Compound & Symmetry & System & Theory & Remark & Result & experiment \\
\hline
CoNiSi₄ & R3̄m & - & DFT-r2SCAN & - & volume 12.6 Å^3/atom & - \\
TmTbNi₁₄Ga₃ & R3m & - & DFT-PBE & - & volume 12.9 Å^3/atom & - \\
HgMg₃S₃Se & P3m1 & - & DFT-PBE & - & average electron effective mass 0.15 mₑ & - \\
PbHfO₂S & P4/mmm & external pressure of 7.5 GPa & PET-OMAD-S (machine-learned potential) & - & volume 16.1 Å^3/atom & - \\
MnS & P6₃/mmc & uniaxial [112̄0] strain of -2.4%, laterally clamped & HSE03 & - & maximum atom-resolved spin moment 4.246 Bohr magnetons & unstrained MnS (α, Fm-3m): ordered moment 5 μB (for Mn, 4.2 K) \\
V₂W₃C₂N₃ & Pm & - & optB86b-vdW & - & density of states within about 0.2 eV of the Fermi energy 0.193 states/eV per atom & - \\
SnOS & P4/nmm & in the MoOS lattice & optB88-vdW & - & theoretical band-gap energy 0.00 eV & - \\
MoW₃S₈ & Imm2 & +2.4% strain applied along the [001] axis & PBE+D3(BJ) & - & lattice parameter a 3.138 Å; cell parameter along the b axis 24.14 Å; lattice parameter c 5.592 Å; crystal density 7.086 g/cm³; avg. NN distance r_NN 2.405 Å; smallest first-neighbour distance of molybdenum 2.401 Å & - \\
Al₄PSb₃ & Pmm2 & - & DFT-PBEsol & - & volume 26.8 Å^3/atom & - \\
PtNi3Si4 & R3 & - & DFT-PBE & - & volume 12.4 Å^3/atom & - \\
gamma-TaNO & - & - & DFT-PBE & doubtful: it includes the strain energy of another functional's geometry & E_form -2.04 eV per atom & - \\
Ir₂CoPtAl₄ & Cmmm & - & DFT (LDA) & doubtful: it includes the strain energy of another functional's geometry & E_form -0.84 eV per atom & - \\